Simulation summary

Nb2Mo3S8Cl2 [R3m] | HSE06+D3 | theoretical band gap: 0.7 eV